When Zr2In9 (space group P-3) is calculated with PBEsol, the electronic DOS in a window of about ±0.4 eV centered on the Fermi energy is 0.440 states/eV per atom.

We ran LDA on a 2D sheet of Ta₂ReS₅Se (space group Cm, monoclinic) (2L) (remark: doubtful) and found that its WF is 6.12 eV.

When the (001) facet of AgPbAsS$_3$ (space group P2$_1$/c) (7.2 Å thick layer) is calculated with PBEsol, the conduction band minimum below the vacuum level is 3.89 eV.

We ran HSE06 on a neutral Ni vacancy in NiAu$_2$In (space group P4/mmm) (periodic cell with 32 atoms) and found that its electronic DOS in a window of about ±0.4 eV centered on the Fermi energy is 0.335 states/eV per atom.

When a Ni atom occupying an Ir lattice site in IrPt$_3$ (space group Pm$\bar{3}$m) (1/8 substitution) is calculated with PBEsol, the electronic DOS in a window of about ±0.4 eV centered on the Fermi energy is 1.441 states/eV per atom.

When V substituting for Nb in NbRhCuIn (space group F-43m) (1 in 8) is calculated with r2SCAN, the substitution energy is 0.58 eV.

When Al$_6$P$_2$As$_3$Sb (space group Pmm2) is calculated with HSE06, the calculated largest energy gap near the Fermi level is 1.530 eV and the calculated gap between the highest occupied and lowest unoccupied levels is 1.530 eV.

We ran optB86b-vdW on C substituting for P in HfFeP (space group Pnma) (1 in 8) and found that its electronic DOS in a window of about ±0.4 eV centered on the Fermi energy is 0.695 states/eV per atom.

When SrPtZn (space group P$\bar{6}$m2) is calculated with LDA (remark: doubtful: it includes the strain energy of another functional's geometry), the formation energy from the elements is -0.65 eV/atom.

When Zr substituting for V (next to 4 Al, 1 Mn and 9 V) in V4MnAl (space group P4/mmm) (1 in 16) is calculated with r2SCAN, the electronic DOS in a window of about ±0.4 eV centered on the Fermi energy is 0.991 states/eV per atom.

When the (001) facet of RhNbO$_4$ (space group P2/c) (12.8 Å thick layer) is calculated with r2SCAN+D3(BJ), the ionisation energy is 6.09 eV.

We ran MACE-MPA-0 (machine-learned potential) on the (010) surface of V3S4 (space group C2/m) (6.4 Å film) (remark: not the ground state; doubtful: this method may have relaxed the cell to another structure than the given one) and found that its surface energy γ is 0.86 J m-2.

When the (001) surface of LaZnGa3 (space group P21/m) (22.8 Å film) is calculated with PBEsol, the surface energy γ is 1.05 J m-2.

When the (100) facet of AlSiP$_3$ (space group Pnma) (11.7 Å thick layer) is calculated with PBEsol+D3(BJ) (remark: doubtful: the cells may differ in a second way, such as a distortion that only some of them made, so their differences needn't come from the stated change), the ionisation energy is 5.13 eV.

When a Rb atom occupying a K lattice site (site 1 of 2) in K$_2$TlAsCl$_6$ (space group R3) (1/6 substitution) is calculated with WC (remark: doubtful: it includes the strain energy of another functional's geometry), the substitution energy is -0.04 eV.

When V$_3$Mo$_5$ (space group P4/mmm) is calculated with LAK, the electronic DOS in a window of about ±0.4 eV centered on the Fermi energy is 0.602 states/eV per atom.